Within r2SCAN+rVV10, Pt<sub>i</sub><sup>0</sup> in Pt<sub>2</sub>S<sub>2</sub>SeTe (P3m1) (24-atom cell) is found to have a density of electronic states g(E) within roughly 0.4 eV on either side of the Fermi level of 0.298 states/eV per atom. Within LDA, La3In4Cl (I4/mcm) is found to have a density of electronic states g(E) within roughly 0.4 eV on either side of the Fermi level of 0.424 states/eV per atom. Within PBE, Sb<sub>Mo</sub> in TaMoO<sub>4</sub> (P-6m2) (1 in 4) (remark: doubtful) is found to have a density of electronic states g(E) within roughly 0.4 eV on either side of the Fermi level of 0.455 states/eV per atom. CoNi<sub>4</sub>Si<sub>10</sub> (Immm) was studied in LDA, where its density of electronic states g(E) within roughly 0.4 eV on either side of the Fermi level equals 0.235 states/eV per atom. Within r2SCAN, In (R-3m) is found to have a density of electronic states g(E) within roughly 0.4 eV on either side of the Fermi level of 0.404 states/eV per atom. Within PBE+D3(BJ), a neutral Se-on-S antisite (site 2 of 2) in NbSSe (Pm) (36-atom cell) (remark: doubtful: it relaxed to a cell whose proportions differ from the given one's by over 8%) is found to have a density of electronic states g(E) within roughly 0.4 eV on either side of the Fermi level of 0.663 states/eV per atom. W substituting for Mo in HfZrMo4 (F-43m) (6.25% W) was studied in PBEsol, where its density of electronic states g(E) within roughly 0.4 eV on either side of the Fermi level equals 0.583 states/eV per atom. Within PBE, Cl substituting for S in Zr2CS MAX phase (P63/mmc) (25% Cl) is found to have a density of electronic states g(E) within roughly 0.4 eV on either side of the Fermi level of 0.306 states/eV per atom. Vanadium on the Mo site (3-fold site) in Ta<sub>3</sub>Mo<sub>3</sub>C<sub>4</sub>Si<sub>2</sub> (P-3m1) (16.7% V) was studied in PBE, where its density of electronic states g(E) within roughly 0.4 eV on either side of the Fermi level equals 0.565 states/eV per atom. Within PBE+D4, Bi<sub>Te</sub><sup>0</sup> (site 2 of 6) in BiSb<sub>3</sub>Te<sub>6</sub> (Cm) (30-atom cell) (remark: doubtful: the average over energy may be far from the value at the Fermi level itself, and can even change the other way) is found to have a density of electronic states g(E) within roughly 0.4 eV on either side of the Fermi level of 0.244 states/eV per atom. Sn<sub>Sb</sub> (site 4 of 5) in In<sub>2</sub>Ga<sub>4</sub>AsSb<sub>5</sub> (Pm) (20% Sn) was studied in r2SCAN, where its density of electronic states g(E) within roughly 0.4 eV on either side of the Fermi level equals 0.147 states/eV per atom. As<sub>P</sub><sup>0</sup> (site 3 of 3) in Ta<sub>2</sub>Mo<sub>2</sub>AsP<sub>3</sub> (Cm) (24-atom cell) was studied in PBEsol, where its density of electronic states g(E) within roughly 0.4 eV on either side of the Fermi level equals 0.364 states/eV per atom. GeSi<sub>4</sub>C (Imm2) was studied in PBEsol, where its density of electronic states g(E) within roughly 0.4 eV on either side of the Fermi level equals 0.089 states/eV per atom. Hf<sub>2</sub>NbTa<sub>2</sub>C<sub>5</sub> (Imm2) was studied in r2SCAN, where its density of electronic states g(E) within roughly 0.4 eV on either side of the Fermi level equals 0.270 states/eV per atom. V<sub>Se</sub><sup>0</sup> in mäkinenite (NiSe) (30-atom cell) was studied in PBEsol, where its density of electronic states g(E) within roughly 0.4 eV on either side of the Fermi level equals 0.592 states/eV per atom. Within PBE, v<sub>In</sub><sup>0</sup> in InBTeF<sub>4</sub> (F-43m) (28-atom cell) (remark: doubtful: the average over energy may be far from the value at the Fermi level itself, and can even change the other way) is found to have a density of electronic states g(E) within roughly 0.4 eV on either side of the Fermi level of 0.378 states/eV per atom.